* Cs4K2Rb2Se3S (Fmm2): r2SCAN meta-GGA (remark: doubtful) harmonic average of the effective mass of holes over crystal directions 2.354 mₑ
* Ca4NBiTe (#63): GGA-PBEsol harmonic average of the effective mass of holes over crystal directions 0.216 mₑ, G_Hill 30.24 GPa, VRH-averaged elastic modulus E 74.90 GPa, polycrystalline Poisson's ratio ν (Hill average) 0.238, v_L (polycrystal) 4.326 km s⁻¹
* Ga2B2As3Sb (#160): r2SCAN meta-GGA (remark: doubtful: the gap is so narrow that the bands may be inverted) harmonic average of the effective mass of holes over crystal directions 0.151 mₑ
* Rb2LaBiS4 (rubidium lanthanum bismuth sulfide) (#10): HSE06 hybrid DFT harmonic average of the effective mass of holes over crystal directions 0.664 mₑ
* Mg6CdZnS8 (P4/mmm): TASK harmonic average of the effective mass of holes over crystal directions 0.437 mₑ
* AlRhF6 (aluminum rhodium fluoride) (#148): r²SCAN+SOC (remark: doubtful) harmonic average of the effective mass of holes over crystal directions 8.931 mₑ
* Hf-Au-Al compound HfAuAl (#216): PBEsol+SOC harmonic average of the effective mass of holes over crystal directions 1.243 mₑ
* Cs2KAt3 (#164): GGA-PBEsol harmonic average of the effective mass of holes over crystal directions 1.037 mₑ, G_Hill 4.31 GPa, VRH-averaged elastic modulus E 11.25 GPa, elastic stiffness c11 15.00 GPa, elastic stiffness c12 5.40 GPa
* LiCaN (lithium calcium nitride) (#131): GGA-PBEsol harmonic average of the effective mass of holes over crystal directions 0.593 mₑ, G_Hill 40.08 GPa, VRH-averaged elastic modulus E 100.8 GPa, elastic stiffness c11 151.7 GPa, elastic stiffness c12 30.11 GPa
* ordered Ba0.5Ca0.5MoO4 (#82): WC (remark: doubtful) harmonic average of the effective mass of holes over crystal directions 2.432 mₑ
* CsScSeTe (#160): GGA-PBEsol harmonic average of the effective mass of holes over crystal directions 0.312 mₑ, G_Hill 21.96 GPa, VRH-averaged elastic modulus E 54.98 GPa, elastic stiffness c11 63.58 GPa, elastic stiffness c12 18.81 GPa
* ZnZrO3 (zinc zirconium oxide) (#148): vdW-DF-cx (remark: doubtful) harmonic average of the effective mass of holes over crystal directions 1.659 mₑ
* Sc2YAlN4 (scandium yttrium aluminum nitride) (#156): r2SCAN meta-GGA harmonic average of the effective mass of holes over crystal directions 0.715 mₑ
* SrPdO3 (strontium palladium oxide) (#186): r²SCAN+D3(BJ) harmonic average of the effective mass of holes over crystal directions 2.384 mₑ, highest Γ-point phonon frequency of the simulation cell 639.6 cm⁻¹
* Pb2Zn3STe4 (#160): r2SCAN meta-GGA harmonic average of the effective mass of holes over crystal directions 0.335 mₑ
* H6O2ICl (#160): PBEsol+D3(BJ) harmonic average of the effective mass of holes over crystal directions 1.493 mₑ, G_Hill 6.61 GPa, VRH-averaged elastic modulus E 16.76 GPa, elastic stiffness c11 34.06 GPa, elastic stiffness c12 15.07 GPa, elastic stiffness c13 8.15 GPa
* MgScInS4 (Imma): mBEEF harmonic average of the effective mass of holes over crystal directions 0.525 mₑ
* K2MgHfTe4 (potassium magnesium hafnium telluride) (#121): GGA-PBEsol harmonic average of the effective mass of holes over crystal directions 0.791 mₑ, G_Hill 10.57 GPa, VRH-averaged elastic modulus E 26.87 GPa, elastic stiffness c11 31.26 GPa, elastic stiffness c12 10.25 GPa
* Au2TeS3 (Cc): r2SCAN meta-GGA harmonic average of the effective mass of holes over crystal directions 1.060 mₑ, G_Hill 6.35 GPa, VRH-averaged elastic modulus E 16.77 GPa, polycrystalline Poisson's ratio ν (Hill average) 0.320, v_L (polycrystal) 1.897 km s⁻¹
* Cd2GaBiO6 (R3): r2SCAN meta-GGA harmonic average of the effective mass of holes over crystal directions 2.104 mₑ
* NaBaAlH6 (F-43m): rSCAN harmonic average of the effective mass of holes over crystal directions 0.726 mₑ
* Al3PAsSb (P3m1): GGA-PBEsol harmonic average of the effective mass of holes over crystal directions 0.245 mₑ, G_Hill 36.40 GPa, VRH-averaged elastic modulus E 92.62 GPa, elastic stiffness c11 122.4 GPa, elastic stiffness c12 42.42 GPa
* NaLiH6PtO6 (#143): rVV10 (remark: doubtful) harmonic average of the effective mass of holes over crystal directions 2.995 mₑ
* Rb3TaSe2Po2 (Fmm2): r2SCAN meta-GGA harmonic average of the effective mass of holes over crystal directions 0.860 mₑ